Relaxed structures from a DFT study of chd adsorbed on Ru(0001) precovered with 3.1 Me-amd per nm²

They can include metastable forms and reference structures, such as a clean host or a free molecule. Learned potentials proposed many of the starting structures, and made any amorphous part.

A slab (C26H53N10Ru100), relaxed in rev-vdW-DF2 with the first 50 atoms held:
189
Lattice="13.5531 0 0 -6.7765 11.7373 0 0 0 27.5" pbc="T T F"
Ru 0 1.565 6
Ru 2.711 1.565 6
Ru 5.421 1.565 6
Ru 8.132 1.565 6
Ru 10.842 1.565 6
Ru -1.355 3.912 6
Ru 1.355 3.912 6
Ru 4.066 3.912 6
Ru 6.777 3.912 6
Ru 9.487 3.912 6
Ru -2.711 6.26 6
Ru 0 6.26 6
Ru 2.711 6.26 6
Ru 5.421 6.26 6
Ru 8.132 6.26 6
Ru -4.066 8.607 6
Ru -1.355 8.607 6
Ru 1.355 8.607 6
Ru 4.066 8.607 6
Ru 6.776 8.607 6
Ru -5.421 10.955 6
Ru -2.711 10.955 6
Ru 0 10.955 6
Ru 2.711 10.955 6
Ru 5.421 10.955 6
Ru 1.355 0.782 8.138
Ru 4.066 0.782 8.138
Ru 6.777 0.782 8.138
Ru 9.487 0.782 8.138
Ru 12.198 0.782 8.138
Ru 0 3.13 8.138
Ru 2.711 3.13 8.138
Ru 5.421 3.13 8.138
Ru 8.132 3.13 8.138
Ru 10.843 3.13 8.138
Ru -1.355 5.477 8.138
Ru 1.355 5.477 8.138
Ru 4.066 5.477 8.138
Ru 6.777 5.477 8.138
Ru 9.487 5.477 8.138
Ru -2.711 7.825 8.138
Ru 0 7.825 8.138
Ru 2.711 7.825 8.138
Ru 5.421 7.825 8.138
Ru 8.132 7.825 8.138
Ru -4.066 10.172 8.138
Ru -1.355 10.172 8.138
Ru 1.355 10.172 8.138
Ru 4.066 10.172 8.138
Ru 6.777 10.172 8.138
Ru 0 1.555 10.262
Ru 2.714 1.575 10.293
Ru 5.42 1.567 10.284
Ru 8.131 1.563 10.265
Ru 10.84 1.559 10.268
Ru -1.362 3.903 10.264
Ru 1.35 3.912 10.274
Ru 4.068 3.896 10.275
Ru 6.771 3.916 10.277
Ru 9.487 3.911 10.267
Ru -2.728 6.273 10.267
Ru 0.011 6.26 10.271
Ru 2.697 6.261 10.269
Ru 5.428 6.263 10.267
Ru 8.133 6.266 10.273
Ru -4.068 8.605 10.296
Ru -1.363 8.605 10.276
Ru 1.348 8.599 10.265
Ru 4.068 8.607 10.274
Ru 6.777 8.607 10.278
Ru 5.413 10.948 10.279
Ru -5.421 10.955 10.274
Ru -2.712 10.964 10.287
Ru 0 10.955 10.267
Ru 2.717 10.951 10.283
Ru 1.35 0.783 12.307
Ru 6.805 0.776 12.303
Ru 12.21 0.793 12.301
Ru 8.155 3.149 12.307
Ru 10.81 3.139 12.306
Ru -1.386 5.44 12.288
Ru 9.475 5.447 12.318
Ru 4.105 5.511 12.295
Ru 6.784 5.478 12.316
Ru 2.69 7.799 12.309
Ru 5.396 7.792 12.315
Ru 1.348 10.141 12.3
Ru -4.058 10.197 12.316
Ru 4.065 0.817 12.415
Ru 9.489 0.767 12.412
Ru -0.027 3.108 12.386
Ru 5.44 3.123 12.405
Ru 2.642 3.169 12.368
Ru 1.384 5.453 12.378
Ru -2.66 7.833 12.386
Ru -0.018 7.807 12.367
Ru 8.119 7.833 12.412
Ru -1.327 10.17 12.386
Ru 4.027 10.157 12.397
Ru 6.796 10.17 12.388
N -1.399 7.702 14.226
N 2.019 4.405 14.25
H -1.811 5.604 14.286
H 3.974 5.262 14.356
N 9.586 0.572 14.511
N 4.012 1.105 14.506
N 5.463 2.924 14.502
N 0.011 3.267 14.472
N 8.01 8.031 14.501
N -1.032 9.984 14.461
N 6.969 10.109 14.47
N 3.704 10.161 14.478
H 12.475 0.018 14.584
H 6.354 0.246 14.599
H 7.09 4.229 14.631
H 4.721 8.331 14.626
H -4.004 11.161 14.632
H 11.774 2.213 14.652
H 9.093 2.595 14.687
H 8.777 6.092 14.676
C -1.405 6.421 14.938
C 1.002 3.92 15.039
C 3.08 5.085 14.997
C -1.024 8.778 14.994
C 7.588 9.131 15.14
C 4.68 2.061 15.163
C 4.073 8.975 15.244
C -0.371 11.058 15.194
C 3.173 11.191 15.151
C 6.481 11.272 15.193
C 3.205 0.187 15.299
C 9.115 1.692 15.318
C -1.107 2.808 15.289
C 6.293 3.836 15.285
H -0.402 6.127 15.283
C 8.547 6.956 15.322
H 0.493 0.289 15.361
H 2.759 6.075 15.366
H 0.693 10.824 15.359
H 3.185 8.368 15.514
H 8.087 1.53 15.697
H -1.692 3.653 15.696
H 5.729 4.71 15.666
H 2.366 0.703 15.801
H 3.452 4.477 15.837
H -2.104 6.423 15.795
H -4.068 7.243 15.835
H -0.781 2.173 16.134
H 6.781 3.336 16.14
H 7.819 6.618 16.086
H -2.983 11.394 16.072
H 9.779 1.901 16.176
H 4.629 9.218 16.167
H 6.022 11.014 16.165
H -0.849 11.261 16.17
H 0.51 8.078 16.313
C -0.497 8.53 16.386
C 1.033 4.151 16.532
C 7.844 9.256 16.628
C 4.576 2.142 16.674
C 2.986 11.077 16.652
H 1.355 5.175 16.77
H 9.611 4.526 16.873
H -1.128 7.829 16.946
H -4.695 8.907 16.87
H 2.673 10.062 16.931
H 9.004 0.038 17.024
H 3.576 1.854 17.019
H 4.787 3.151 17.044
H 1.749 3.468 17.021
H 0.051 3.991 16.985
H -0.408 9.454 16.964
H -5.797 10.289 16.976
H 5.294 1.457 17.159
H 7.141 8.637 17.212
H 3.927 11.287 17.19
H 8.448 3.814 17.992
C 9.418 4.333 17.951
H 8.656 6.353 18.209
H 10.424 2.376 18.432
C 10.522 3.462 18.49
C 9.348 5.661 18.71
C -2.839 6.274 18.86
H -2.747 7.361 18.933
C -1.905 4.027 18.968
C -1.759 5.479 18.994
H -0.767 5.908 19.156
H -1.077 3.406 19.321
H 8.931 5.486 19.724

A slab (C26H53N10Ru100), relaxed in rev-vdW-DF2 with the first 50 atoms held:
189
Lattice="13.5531 0 0 -6.7765 11.7373 0 0 0 27.5" pbc="T T F"
Ru 0 1.565 6
Ru 2.711 1.565 6
Ru 5.421 1.565 6
Ru 8.132 1.565 6
Ru 10.842 1.565 6
Ru -1.355 3.912 6
Ru 1.355 3.912 6
Ru 4.066 3.912 6
Ru 6.777 3.912 6
Ru 9.487 3.912 6
Ru -2.711 6.26 6
Ru 0 6.26 6
Ru 2.711 6.26 6
Ru 5.421 6.26 6
Ru 8.132 6.26 6
Ru -4.066 8.607 6
Ru -1.355 8.607 6
Ru 1.355 8.607 6
Ru 4.066 8.607 6
Ru 6.776 8.607 6
Ru -5.421 10.955 6
Ru -2.711 10.955 6
Ru 0 10.955 6
Ru 2.711 10.955 6
Ru 5.421 10.955 6
Ru 1.355 0.782 8.138
Ru 4.066 0.782 8.138
Ru 6.777 0.782 8.138
Ru 9.487 0.782 8.138
Ru 12.198 0.782 8.138
Ru 0 3.13 8.138
Ru 2.711 3.13 8.138
Ru 5.421 3.13 8.138
Ru 8.132 3.13 8.138
Ru 10.843 3.13 8.138
Ru -1.355 5.477 8.138
Ru 1.355 5.477 8.138
Ru 4.066 5.477 8.138
Ru 6.777 5.477 8.138
Ru 9.487 5.477 8.138
Ru -2.711 7.825 8.138
Ru 0 7.825 8.138
Ru 2.711 7.825 8.138
Ru 5.421 7.825 8.138
Ru 8.132 7.825 8.138
Ru -4.066 10.172 8.138
Ru -1.355 10.172 8.138
Ru 1.355 10.172 8.138
Ru 4.066 10.172 8.138
Ru 6.777 10.172 8.138
Ru 0 1.555 10.261
Ru 2.715 1.575 10.292
Ru 5.42 1.567 10.284
Ru 8.131 1.563 10.265
Ru 10.84 1.56 10.268
Ru -1.362 3.903 10.264
Ru 1.351 3.913 10.274
Ru 4.068 3.896 10.275
Ru 6.771 3.916 10.277
Ru 9.487 3.911 10.267
Ru -2.728 6.273 10.267
Ru 0.011 6.26 10.272
Ru 2.697 6.262 10.269
Ru 5.428 6.263 10.267
Ru 8.133 6.266 10.273
Ru -4.068 8.605 10.296
Ru -1.363 8.605 10.277
Ru 1.347 8.599 10.266
Ru 4.067 8.608 10.274
Ru 6.777 8.606 10.278
Ru 5.413 10.949 10.279
Ru -5.421 10.955 10.274
Ru -2.712 10.965 10.287
Ru 0 10.956 10.267
Ru 2.716 10.952 10.283
Ru 1.351 0.783 12.306
Ru 6.805 0.776 12.303
Ru 12.21 0.794 12.3
Ru 8.155 3.15 12.307
Ru 10.811 3.14 12.306
Ru -1.386 5.439 12.288
Ru 9.475 5.448 12.318
Ru 4.105 5.511 12.295
Ru 6.784 5.479 12.316
Ru 2.691 7.799 12.309
Ru 5.396 7.793 12.315
Ru 1.348 10.142 12.3
Ru -4.058 10.197 12.316
Ru 4.066 0.818 12.415
Ru 9.489 0.769 12.412
Ru -0.027 3.108 12.384
Ru 5.441 3.124 12.406
Ru 2.643 3.169 12.368
Ru 1.384 5.453 12.378
Ru -2.661 7.832 12.386
Ru -0.019 7.807 12.369
Ru 8.118 7.834 12.413
Ru -1.327 10.17 12.386
Ru 4.026 10.159 12.397
Ru 6.795 10.17 12.386
N 2.022 4.403 14.25
N -1.403 7.702 14.23
H -1.819 5.606 14.293
H 3.972 5.272 14.356
N 9.584 0.577 14.513
N 4.011 1.111 14.507
N 5.467 2.927 14.503
N 0.015 3.262 14.469
N 8.002 8.034 14.501
N -1.034 9.984 14.461
N 6.964 10.113 14.466
N 3.7 10.165 14.479
H 12.468 0.019 14.581
H 6.35 0.246 14.596
H 11.776 2.21 14.644
H 7.09 4.235 14.629
H 4.715 8.333 14.628
H -4.013 11.174 14.631
H 9.096 2.601 14.69
H 8.752 6.089 14.688
C -1.411 6.422 14.944
C 1.008 3.91 15.038
C 3.08 5.086 14.998
C -1.041 8.781 14.999
C 7.588 9.138 15.136
C 4.682 2.065 15.164
C 4.066 8.978 15.245
C -0.381 11.061 15.197
C 3.168 11.194 15.152
C 6.477 11.276 15.189
C 3.201 0.197 15.299
C 9.103 1.695 15.318
C -1.104 2.801 15.284
C 6.295 3.842 15.284
H -0.408 6.126 15.285
C 8.551 6.966 15.324
H 0.489 0.295 15.351
H 2.754 6.072 15.373
H 0.681 10.827 15.372
H 3.177 8.373 15.514
H 8.069 1.534 15.678
H -1.688 3.645 15.693
H 5.729 4.716 15.662
H 2.363 0.716 15.802
H 3.458 4.476 15.834
H -2.109 6.424 15.803
H -4.047 7.253 15.803
H -0.778 2.159 16.124
H 6.783 3.347 16.144
H 7.845 6.652 16.118
H -2.991 11.4 16.073
H 9.75 1.901 16.189
H 4.621 9.22 16.169
H 6.022 11.02 16.163
H -0.868 11.269 16.167
H 0.378 7.965 16.388
C -0.568 8.536 16.411
C 1.048 4.127 16.532
C 7.859 9.272 16.621
C 4.583 2.146 16.675
C 2.975 11.075 16.652
H 1.362 5.151 16.779
H -4.675 8.929 16.852
H 2.646 10.063 16.923
H 9.004 0.045 17.027
H 3.588 1.845 17.026
H 4.784 3.157 17.045
H 1.773 3.445 17.011
H 0.069 3.953 16.988
H -1.296 7.939 16.98
H -0.388 9.466 16.956
H -5.782 10.308 16.963
H 5.311 1.47 17.158
H 7.164 8.655 17.217
H 3.918 11.266 17.194
H 9.105 4.643 17.259
H 10.709 2.928 18.002
C 9.887 4.886 17.983
C 10.773 3.952 18.378
H -0.675 5.906 18.439
H 9.078 6.891 18.411
C 9.937 6.232 18.548
C -2.521 6.659 19.206
H -0.861 3.63 19.317
C -1.321 5.757 19.33
C -1.74 4.285 19.415
H -2.466 7.677 19.599
H -0.707 6.032 20.201
H -2.166 4.078 20.419

A slab (C26H53N10Ru100), relaxed in rev-vdW-DF2 with the first 50 atoms held:
189
Lattice="13.5531 0 0 -6.7765 11.7373 0 0 0 27.5" pbc="T T F"
Ru 0 1.565 6
Ru 2.711 1.565 6
Ru 5.421 1.565 6
Ru 8.132 1.565 6
Ru 10.842 1.565 6
Ru -1.355 3.912 6
Ru 1.355 3.912 6
Ru 4.066 3.912 6
Ru 6.777 3.912 6
Ru 9.487 3.912 6
Ru -2.711 6.26 6
Ru 0 6.26 6
Ru 2.711 6.26 6
Ru 5.421 6.26 6
Ru 8.132 6.26 6
Ru -4.066 8.607 6
Ru -1.355 8.607 6
Ru 1.355 8.607 6
Ru 4.066 8.607 6
Ru 6.776 8.607 6
Ru -5.421 10.955 6
Ru -2.711 10.955 6
Ru 0 10.955 6
Ru 2.711 10.955 6
Ru 5.421 10.955 6
Ru 1.355 0.782 8.138
Ru 4.066 0.782 8.138
Ru 6.777 0.782 8.138
Ru 9.487 0.782 8.138
Ru 12.198 0.782 8.138
Ru 0 3.13 8.138
Ru 2.711 3.13 8.138
Ru 5.421 3.13 8.138
Ru 8.132 3.13 8.138
Ru 10.843 3.13 8.138
Ru -1.355 5.477 8.138
Ru 1.355 5.477 8.138
Ru 4.066 5.477 8.138
Ru 6.777 5.477 8.138
Ru 9.487 5.477 8.138
Ru -2.711 7.825 8.138
Ru 0 7.825 8.138
Ru 2.711 7.825 8.138
Ru 5.421 7.825 8.138
Ru 8.132 7.825 8.138
Ru -4.066 10.172 8.138
Ru -1.355 10.172 8.138
Ru 1.355 10.172 8.138
Ru 4.066 10.172 8.138
Ru 6.777 10.172 8.138
Ru 0 1.556 10.262
Ru 2.714 1.575 10.293
Ru 5.419 1.567 10.283
Ru 8.132 1.563 10.265
Ru 10.84 1.56 10.268
Ru -1.362 3.903 10.264
Ru 1.35 3.912 10.275
Ru 4.067 3.896 10.274
Ru 6.771 3.916 10.277
Ru 9.487 3.912 10.267
Ru -2.728 6.273 10.267
Ru 0.012 6.259 10.271
Ru 2.697 6.261 10.269
Ru 5.428 6.263 10.267
Ru 8.133 6.266 10.274
Ru -4.068 8.605 10.297
Ru -1.363 8.605 10.277
Ru 1.347 8.599 10.266
Ru 4.068 8.607 10.274
Ru 6.777 8.606 10.278
Ru 5.413 10.949 10.278
Ru -5.421 10.955 10.274
Ru -2.712 10.965 10.287
Ru 0 10.956 10.267
Ru 2.716 10.952 10.282
Ru 1.351 0.783 12.307
Ru 6.805 0.776 12.303
Ru 12.209 0.794 12.3
Ru 8.156 3.149 12.308
Ru 10.81 3.14 12.306
Ru -1.386 5.439 12.287
Ru 9.476 5.448 12.319
Ru 4.104 5.51 12.295
Ru 6.785 5.479 12.317
Ru 2.69 7.799 12.309
Ru 5.396 7.792 12.315
Ru 1.348 10.142 12.299
Ru -4.058 10.198 12.317
Ru 4.065 0.819 12.416
Ru 9.49 0.766 12.412
Ru -0.028 3.108 12.387
Ru 5.44 3.123 12.403
Ru 2.642 3.169 12.369
Ru 1.383 5.452 12.379
Ru -2.661 7.833 12.387
Ru -0.018 7.807 12.368
Ru 8.118 7.835 12.414
Ru -1.327 10.171 12.386
Ru 4.028 10.156 12.394
Ru 6.795 10.171 12.386
N -1.398 7.706 14.231
N 2.02 4.401 14.254
H -1.808 5.61 14.292
H 3.974 5.263 14.354
N 9.587 0.563 14.509
N 4.01 1.116 14.508
N 5.473 2.925 14.496
N 0.011 3.265 14.476
N 8.004 8.041 14.503
N -1.031 9.988 14.461
N 6.961 10.118 14.466
N 3.704 10.152 14.472
H 12.467 0.026 14.578
H 6.349 0.251 14.594
H 11.772 2.214 14.65
H 7.097 4.235 14.62
H 4.728 8.325 14.624
H -4.039 11.198 14.628
H 9.108 2.589 14.697
H 8.754 6.097 14.692
C -1.402 6.425 14.944
C 1.007 3.911 15.044
C 3.084 5.079 14.999
C -1.028 8.784 14.998
C 7.58 9.142 15.139
C 3.17 11.18 15.146
C 4.693 2.064 15.162
C 4.071 8.964 15.237
C -0.377 11.066 15.194
C 6.471 11.28 15.189
C 3.196 0.204 15.301
C 9.117 1.68 15.321
C -1.11 2.808 15.289
C 6.307 3.835 15.278
H -0.399 6.132 15.287
C 8.552 6.974 15.328
H 0.483 0.296 15.36
H 2.762 6.066 15.377
H 0.686 10.836 15.365
H 3.183 8.354 15.497
H 8.086 1.524 15.693
H -1.699 3.657 15.684
H 5.741 4.706 15.666
H 2.374 0.73 15.822
H 3.463 4.467 15.833
H -2.103 6.429 15.801
H -4.045 7.264 15.804
H -0.791 2.172 16.135
H 6.798 3.338 16.131
H 7.845 6.661 16.121
H -2.993 11.387 16.057
H 9.769 1.875 16.192
H 4.616 9.207 16.167
H 6.009 11.021 16.159
H -0.862 11.274 16.166
H 0.454 8.017 16.346
C -0.519 8.54 16.397
C 1.054 4.13 16.538
C 7.828 9.273 16.628
C 2.971 11.056 16.645
C 4.625 2.142 16.676
H 9.359 4.319 16.797
H 1.356 5.158 16.782
H -4.729 8.888 16.888
H 2.623 10.047 16.908
H 9.018 0.04 17.026
H 4.771 3.167 17.036
H 1.793 3.46 17.011
H 0.083 3.942 17.006
H -1.201 7.9 16.973
H -0.373 9.47 16.953
H -5.776 10.314 16.961
H 5.418 1.526 17.138
H 3.665 1.775 17.057
H 7.093 8.692 17.213
H 3.919 11.223 17.189
H 9.853 5.676 17.809
C 9.43 4.66 17.852
H 11.293 3.564 18.084
H 7.423 5.571 18.3
C 8.044 4.683 18.44
C 10.359 3.732 18.642
C 9.69 2.425 18.975
H 10.306 1.534 19.114
C 7.55 3.589 19.051
C 8.36 2.381 19.18
H 6.526 3.58 19.433
H 7.872 1.448 19.473
H 10.655 4.224 19.593

A slab (C26H53N10Ru100), relaxed in rev-vdW-DF2 with the first 50 atoms held:
189
Lattice="13.5531 0 0 -6.7765 11.7373 0 0 0 27.5" pbc="T T F"
Ru 0 1.565 6
Ru 2.711 1.565 6
Ru 5.421 1.565 6
Ru 8.132 1.565 6
Ru 10.842 1.565 6
Ru -1.355 3.912 6
Ru 1.355 3.912 6
Ru 4.066 3.912 6
Ru 6.777 3.912 6
Ru 9.487 3.912 6
Ru -2.711 6.26 6
Ru 0 6.26 6
Ru 2.711 6.26 6
Ru 5.421 6.26 6
Ru 8.132 6.26 6
Ru -4.066 8.607 6
Ru -1.355 8.607 6
Ru 1.355 8.607 6
Ru 4.066 8.607 6
Ru 6.776 8.607 6
Ru -5.421 10.955 6
Ru -2.711 10.955 6
Ru 0 10.955 6
Ru 2.711 10.955 6
Ru 5.421 10.955 6
Ru 1.355 0.782 8.138
Ru 4.066 0.782 8.138
Ru 6.777 0.782 8.138
Ru 9.487 0.782 8.138
Ru 12.198 0.782 8.138
Ru 0 3.13 8.138
Ru 2.711 3.13 8.138
Ru 5.421 3.13 8.138
Ru 8.132 3.13 8.138
Ru 10.843 3.13 8.138
Ru -1.355 5.477 8.138
Ru 1.355 5.477 8.138
Ru 4.066 5.477 8.138
Ru 6.777 5.477 8.138
Ru 9.487 5.477 8.138
Ru -2.711 7.825 8.138
Ru 0 7.825 8.138
Ru 2.711 7.825 8.138
Ru 5.421 7.825 8.138
Ru 8.132 7.825 8.138
Ru -4.066 10.172 8.138
Ru -1.355 10.172 8.138
Ru 1.355 10.172 8.138
Ru 4.066 10.172 8.138
Ru 6.777 10.172 8.138
Ru 0.001 1.555 10.261
Ru 2.715 1.575 10.292
Ru 5.42 1.567 10.284
Ru 8.132 1.563 10.265
Ru 10.84 1.56 10.268
Ru -1.362 3.903 10.263
Ru 1.351 3.912 10.274
Ru 4.068 3.896 10.275
Ru 6.771 3.916 10.277
Ru 9.487 3.911 10.267
Ru -2.728 6.273 10.267
Ru 0.012 6.26 10.271
Ru 2.697 6.261 10.269
Ru 5.428 6.263 10.268
Ru 8.133 6.266 10.274
Ru -4.068 8.604 10.298
Ru -1.363 8.605 10.276
Ru 1.349 8.6 10.265
Ru 4.068 8.607 10.274
Ru 6.777 8.606 10.278
Ru 5.413 10.948 10.278
Ru -5.421 10.954 10.274
Ru -2.712 10.965 10.287
Ru 0 10.956 10.266
Ru 2.716 10.952 10.283
Ru 1.351 0.783 12.306
Ru 6.806 0.776 12.303
Ru 12.21 0.793 12.3
Ru 8.155 3.149 12.308
Ru 10.81 3.14 12.305
Ru -1.385 5.439 12.287
Ru 9.476 5.448 12.319
Ru 4.104 5.511 12.296
Ru 6.785 5.479 12.317
Ru 2.691 7.8 12.31
Ru 5.396 7.793 12.316
Ru 1.349 10.142 12.3
Ru -4.057 10.198 12.316
Ru 4.066 0.819 12.415
Ru 9.49 0.768 12.415
Ru -0.029 3.107 12.384
Ru 5.44 3.125 12.405
Ru 2.642 3.169 12.368
Ru 1.382 5.451 12.377
Ru -2.659 7.833 12.388
Ru -0.017 7.807 12.367
Ru 8.12 7.832 12.416
Ru -1.327 10.171 12.386
Ru 4.028 10.158 12.396
Ru 6.796 10.17 12.385
N -1.387 7.706 14.23
N 2.015 4.398 14.25
H -1.799 5.611 14.293
H 3.969 5.257 14.357
N 9.591 0.572 14.517
N 4.016 1.114 14.505
N 5.463 2.938 14.501
N 0.006 3.26 14.471
N 8.023 8.041 14.505
N -1.024 9.988 14.461
N 6.981 10.119 14.462
N 3.718 10.164 14.476
H 12.469 0.012 14.591
H 6.34 0.256 14.596
H 11.767 2.209 14.643
H 7.065 4.272 14.628
H 4.76 8.345 14.632
H -3.994 11.168 14.632
H 9.091 2.593 14.697
H 8.754 6.092 14.706
C -1.383 6.425 14.941
C 1 3.907 15.039
C 3.071 5.087 14.996
C -1.006 8.782 14.994
C 7.622 9.156 15.132
C 4.681 2.073 15.161
C 4.091 8.978 15.24
C -0.367 11.068 15.19
C 3.18 11.189 15.152
C 6.493 11.281 15.187
C 3.214 0.195 15.299
H 0.498 0.309 15.335
C 9.106 1.687 15.325
C -1.113 2.797 15.285
C 6.282 3.86 15.285
H -0.376 6.13 15.27
H 2.746 6.081 15.348
C 8.577 6.979 15.335
H 0.701 10.847 15.342
H 3.206 8.358 15.491
H 8.074 1.521 15.688
H -1.699 3.642 15.692
H 5.705 4.717 15.682
H 2.373 0.708 15.802
H 3.441 4.494 15.848
H -2.073 6.427 15.807
H -4.007 7.263 15.786
H -0.789 2.153 16.123
H 6.788 3.362 16.132
H 7.884 6.686 16.147
H -2.973 11.404 16.072
H 9.755 1.898 16.196
H 4.627 9.217 16.176
H 6.057 11.021 16.17
H -0.838 11.265 16.171
H 0.515 8.021 16.299
C -0.462 8.534 16.38
C 1.043 4.128 16.532
C 7.931 9.323 16.605
C 2.981 11.055 16.65
C 4.581 2.156 16.672
H 1.339 5.158 16.772
H -4.618 8.94 16.831
H -0.31 9.461 16.938
H 2.619 10.047 16.898
H -5.655 10.374 16.911
H 9.034 0.041 17.036
H 3.59 1.846 17.024
H 4.77 3.172 17.035
H 1.787 3.463 17.004
H 0.073 3.934 17
H -1.123 7.882 16.968
H 5.318 1.49 17.156
H 7.216 8.761 17.228
H 3.93 11.202 17.196
H 2.815 6.994 17.538
C 2.905 6.789 18.626
H 6.814 6.863 18.603
H 3.176 4.563 18.828
C 3.699 5.522 18.806
C 5.736 6.858 18.786
H 5.638 4.662 18.938
C 5.044 5.576 18.859
H 1.878 6.673 19.005
C 5.065 8.009 18.982
H 3.106 8.92 19.012
H 5.586 8.97 18.983
C 3.594 7.978 19.303
H 3.478 7.898 20.404
